First-principles data

We ran GGA-PBEsol on ZrCu2Ga [P63/mmc] and found that its elastic stiffness constant C33 is 236.2 GPa, its elastic stiffness constant C44 is 66.08 GPa, its Poisson's ratio (Voigt–Reuss–Hill average) is 0.302, its isotropic aggregate VP is 5.364 km/s, its transverse elastic wave velocity in the polycrystal is 2.855 km/s and its θD from the mean sound velocity is 386.4 K.

When rhombohedral Rh3InGaS2 [R-3m] is calculated with GGA-PBEsol, the elastic stiffness constant C33 is 213.5 GPa, the elastic stiffness constant C44 is 39.57 GPa, the highest phonon frequency at q = 0 for the cell used in the calculation is 453.1 cm^-1, the Poisson's ratio (Voigt–Reuss–Hill average) is 0.311, the isotropic aggregate VP is 5.000 km/s and the transverse elastic wave velocity in the polycrystal is 2.618 km/s.